* Ti5NiSb3 (space group P6_3/mcm, #193): r²SCAN bulk modulus 129 GPa
* TaTe4 (space group P4/mcc): r2SCAN+rVV10 bulk modulus 43 GPa